CuScMg$_2$ (C2/m) by r2SCAN -> cell length a 6.340 Å, lattice parameter b 6.340 Å, c 8.393 Å
AlGaCo$_2$Mn$_2$Ti$_2$ (P-4m2) by r2SCAN (remark: doubtful) -> cell length a 4.243 Å, c 6.012 Å
Ag$_2$SrGeS$_3$Se (P1) by r2SCAN -> cell length a 6.221 Å, lattice parameter b 6.252 Å, c 6.254 Å
WNb$_2$HfC$_3$ (R3m) by r2SCAN -> cell length a 3.148 Å, c 30.52 Å
NbRuO$_4$ (P-42$_1$m), Se dopant on an O site (next to 1 Nb and 2 Ru), 1 in every 16 substituted by r2SCAN -> cell length a 4.839 Å, c 5.996 Å, average nearest-neighbor distance at the 3-coordinate dopant site 2.332 Å, volumetric strain based on volume per atom 5.586 %
In$_6$TeS$_3$Se$_2$ (P3m1), P dopant on a S site (site 2 of 3), 1 in every 9 substituted by r2SCAN+D3(BJ) -> cell length a 4.012 Å, c 24.71 Å, average nearest-neighbor distance at the 3-coordinate dopant site 2.524 Å, volumetric strain based on volume per atom -0.739 %
Zn$_3$Hg$_4$Se$_2$Te$_5$ (Cm), In dopant on a Hg site (site 3 of 4), 1 in every 12 substituted by r2SCAN -> cell length a 7.634 Å, lattice parameter b 4.445 Å, c 25.62 Å, average nearest-neighbor distance at the 4-coordinate dopant site 2.763 Å, volumetric strain based on volume per atom 0.612 %
MgLaSn2 (I-42m), Au substituting for Mg, 1 in 8 by r2SCAN -> cell length a 8.341 Å, c 12.56 Å, average nearest-neighbor distance at the 5-coordinate dopant site 3.034 Å, volumetric strain based on volume per atom -0.533 %
VMnCoSi (F-43m), Ti substituting for V, 1 in 8 by r2SCAN (remark: doubtful) -> cell length a 5.629 Å, average nearest-neighbor distance at the 8-coordinate dopant site 2.459 Å, volumetric strain based on volume per atom 0.284 %
SnGe$_2$Se$_2$Te (Cmc2$_1$) by HSE06 -> cell length a 17.80 Å, lattice parameter b 6.260 Å, c 6.160 Å, crystallographic density D$_x$ 5.319 g cm⁻³, mean nearest-neighbour (NN) spacing 2.675 Å, closest atom–atom distance 2.526 Å
Pt5Se8Te2 (P3m1), I substituting for Se (site 2 of 8), 1 in 32 by r2SCAN+D3(BJ) -> cell length a 3.808 Å, c 25.90 Å, average nearest-neighbor distance at the 3-coordinate dopant site 2.731 Å, volumetric strain based on volume per atom 1.363 %
Zn$_3$AgAu$_4$Ba$_2$ (C222), In dopant on a Zn site (4-fold site), 1 in every 9 substituted by PBEsol -> cell length a 6.514 Å, lattice parameter b 6.634 Å, c 10.44 Å, average nearest-neighbor distance at the 4-coordinate dopant site 2.848 Å, volumetric strain based on volume per atom 0.867 %
Ni$_2$LaSbN (Cmcm) by r2SCAN -> cell length a 3.798 Å, lattice parameter b 12.15 Å, c 7.063 Å, crystallographic density D$_x$ 7.992 g cm⁻³, mean nearest-neighbour (NN) spacing 2.168 Å, closest atom–atom distance 1.886 Å
SrI$_4$ (P-1) by PBEsol -> cell length a 6.213 Å, lattice parameter b 8.713 Å, c 8.799 Å
ZrY$_{14}$La (P4/mmm) by r2SCAN -> cell length a 7.195 Å, c 10.05 Å
Pt$_2$MnZr, (100) surface slab, thickness ≈ 8 Å by PBEsol -> cell length a 3.912 Å, lattice parameter b 8.246 Å, mean nearest-neighbour (NN) spacing 2.703 Å, z$_{max}$ − z$_{min}$ of the atomic positions 5.799 Å